Computed values

Crystal  Symmetry  Theory  Remark  MgZr3O–ZnZr3O mixing energy (Pm-3m endmembers as reference) [meV per atom]
Zr6ZnMgO2  Fm-3m, cubic  HSE12  doubtful: the cell and its end members may not have kept one structure  6.410